Simulation summary

DD-PBE0 on HSE06 geometries run on baddeleyite (zirconium oxide), lanthanum–hafnium complex (La_Zr–Hf_Zr), charge 0, spin 1/2, about C1 symmetry, nucleus: Zr with 7 O at 2.01 to 2.35 Å, 2.12 Å from the atom with the most spin (remark: a lower, rearranged state exists; the isotropic part is numerically unsure by about 3 MHz; the isotropic part lacks core polarization) finished: isotropic component of the ⁹¹Zr hyperfine tensor = 13.5 MHz